a-In–Ga–Zn–O with cation ratio In:Ga:Zn = 2:1:1, O atom (bonded to 1 In, 1 Ga and 2 Zn; 3.58 Å from the defect) at interstitial H (charge +1; as a hydroxyl; nearest metals Zn at 2.5 Å, In at 2.5 Å, Ga at 2.7 Å, In at 2.7 Å and In at 2.9 Å) by LAK on r2SCAN geometries (remark: such values missed their lab check; a learned potential made the glass; includes a lasting rearrangement of the glass; the sign means little, as η is near 1) => ¹⁷O QCC (C_Q) 3.48 MHz